Within hybrid DFT (HSE06), trigonal HfW3C2As2 (P3m1, No. 156) is found to have a computed bandgap of 0.0 eV.
Within TM, orthorhombic LuWO4 (Cmmm, No. 65) is found to have a computed bandgap of 0.0 eV.
Within vdW-DF, orthorhombic ordered Mg0.25Cd0.75Te (Amm2, No. 38) is found to have a computed bandgap of 0.9 eV.
CsTlO2 (R-3m) (-0.75% biaxial strain in the (0001) plane) was studied in M05, where its computed bandgap equals 3.4 eV.
Within DFT (r2SCAN), Cr7Ge (Pm-3) (+1% biaxial strain in the (001) plane, other dimensions held) is found to have a computed bandgap of 0.0 eV.
Zn3TeS2 (I212121) (+3% biaxial strain in the (001) plane) was studied in HISS, where its computed bandgap equals 2.2 eV.
Within HSEsol, rhombohedral In5NP2As2 (R3m, No. 160) is found to have a computed bandgap of 0.0 eV.
Within DFT (LDA), rhombohedral Sc2In2YN5 (R3m, No. 160) is found to have a computed bandgap of 1.1 eV.